DFT results

| compound | system | functional | remark | zero-point correction to the co-adsorption energy of both molecules before reaction [eV] |
|---|---|---|---|---|
| amorphous SiO2 with a free OH density of 1.4 nm⁻² | etch step (*O)3Si(OH) + HF(g) + NH3(g) → (*O)3SiF + H2O(g) + NH3(g) (HF replacing OH, with NH3 as the proton's relay), Si site with initial Si-O bond lengths of 1.62, 1.64, 1.64 and 1.66 Å, cleavage of the 1.62 Å bond, 1.45 nm² surface cell | r2SCAN+rVV10 | one patch of a glass that a learned potential made; one site of one small amorphous model; the surface is metastable, as it has a lower form | 0.26 |